Calculated properties

## ErTaIr6 [P4/mmm]
r2SCAN meta-GGA results
bulk elastic modulus: 279 GPa